First-principles data

r2SCAN+rVV10 gives H2 adsorbed on amorphous SiO2 with 4.1 OH per nm², carrying the product of O-H* + Ru(C6H6)(chd) → O-Ru(C6H6)(chd·H)* (1.45 nm² cell) (remark: one patch of a glass that a learned potential made; the precursor's own reaction is doubtful; the reference surface relaxed to a lower form; the slab has a lower form) a shortest distance from the molecule's H to the surface's H of 2.08 Å and a net Bader charge of the adsorbed molecule of 0.01 e.